{"formula": "C6 F4 Hg2 Ti9", "sg": "P-31m", "xc": "PBEsol", "mean atomic volume [Å³/atom]": 14.1}
{"formula": "Ga3 Ge2 Ni3", "sg": "R3m", "xc": "r2SCAN", "mean atomic volume [Å³/atom]": 14.2}
{"formula": "BaMg2Pd", "sg": "Cmcm", "xc": "r2SCAN", "mean atomic volume [Å³/atom]": 27.4}
{"formula": "Au4 Pt10 W1", "sg": "C2/m", "xc": "r2SCAN", "mean atomic volume [Å³/atom]": 15.8}
{"formula": "S4 Sc2 Sn1", "sg": "C2/m", "xc": "r2SCAN+rVV10", "mean atomic volume [Å³/atom]": 23.0}
{"formula": "Cr1 Hf2 N4", "sg": "Pnma", "xc": "r2SCAN", "mean atomic volume [Å³/atom]": 10.4}
{"formula": "Al14 B1 Co16 Si1", "sg": "Cm", "xc": "r2SCAN", "mean atomic volume [Å³/atom]": 11.1}
{"formula": "B12 Ba2 Cu1 K1 Se2", "sg": "C2221", "xc": "r2SCAN", "mean atomic volume [Å³/atom]": 13.7}